Computed values

crystal	space group	method	result
TaNb2Te6	C2/m	r²SCAN+rVV10	DOS at the Fermi level 0.50 per eV per atom
Ca3Ni2Cu2Sb4	P-3m1	r2SCAN	N_3d(EF) of Ca in states/(eV·Ca atom) 0.32; N_3d(EF) of Ni in states/(eV·Ni atom) 0.88; N_3d(EF) of Cu in states/(eV·Cu atom) 0.074; N_5s(EF) of Sb in states/(eV·Sb atom) 0.019; N_5p(EF) of Sb in states/(eV·Sb atom) 0.43
TlLaI	R-3m	r²SCAN+rVV10	ΔE(VB1–VB2) 0.31 eV
MgPd12Au3	P4/mmm	r2SCAN	net spin moment 0.08 Bohr magnetons per atom
LiTaO3	P-1	r2SCAN	m*_DOS (electrons) 10 m₀; effective density of states in the conduction band at 300 K 8.3e+20 cm^-3; energy separation between the two lowest conduction bands 0.32 eV; hole effective mass 2.0 m₀; hole density-of-states effective mass 5.0 m₀; effective valence band density of states (300 K) 2.8e+20 cm^-3
Er2Ru3Si5	Ibam	r2SCAN	minimum ruthenium–silicon bond distance d_min 2.35 Å; minimum erbium–silicon bond distance d_min 2.95 Å
Li2MnSiS4	I-4	HSE06	calculated VBM–CBM gap 3.86 eV
Sc5MnRh6	Immm	r2SCAN	log-log slope of magnetic moment versus volume 0.52; bulk modulus 153 GPa
SrRuPdGe2	I-4m2	r2SCAN	ρλ along the worst axis 23.0 ×10⁻¹⁶ Ω m²
Ca4AuSnN2	Amm2	r2SCAN	imaginary dielectric function ε2 (interband only) at 0.5 eV 0.65; imaginary dielectric function ε2 (interband only) at 0.75 eV 3.0; imaginary dielectric function ε2 (interband only) at 1 eV 11; imaginary dielectric function ε2 (interband only) at 1.25 eV 10; imaginary dielectric function ε2 (interband only) at 1.5 eV 8.4; imaginary dielectric function ε2 (interband only) at 2 eV 7.3
PbHS	P21/c	r²SCAN+rVV10	cell volume per atom 23.7 Å³ per atom
CsNp(SO4)2	P21/c	r2SCAN	ΔEf -2.21 eV per atom
La4CuAu	Pnma	r2SCAN	ρλ along the worst axis 66.6 ×10⁻¹⁶ Ω m²
MgSnVCl6	P-31c	r²SCAN+U	net spin moment 0.00 Bohr magnetons per atom
MnAu6In2	P42/mnm	r2SCAN	density of states at the Fermi energy including spin-orbit interaction 0.34 per eV per atom
CsAgBiCl6	C2	r²SCAN+rVV10	net spin moment 0.00 Bohr magnetons per atom